Simulation summary

Task: estimate the r2SCAN+SOC result for Au3O (P-31m).
Answer: volume 15.6 Å³ per atom

Q: What does PET-OMAD-S (machine-learned potential) give for ordered Mo0.5W1.5Ta (Cmm2, No. 35)?
A: The volume is 16.2 Å³ per atom.

Task: estimate the PET-OMAD-S (machine-learned potential) result for rhombohedral Ni3C (+2% biaxial strain in the (10-10) plane).
Answer: volume 9.6 Å³ per atom

Task: estimate the PBEsol result for Sc3InGa2N6 (P3m1, No. 156).
Answer: volume 10.8 Å³ per atom

Task: estimate the TM result for NaCO3 (R-3c).
Answer: volume 12.2 Å³ per atom

Q: What does HSE06 give for RaAgSF (P4/nmm)?
A: The volume is 22.5 Å³ per atom.

Task: estimate the PBEsol result for NbCr3C4 (Pm-3m, No. 221).
Answer: volume 9.2 Å³ per atom

Q: What does r²SCAN give for CaAu2Se2 (P-3m1, No. 164)?
A: The volume is 24.4 Å³ per atom.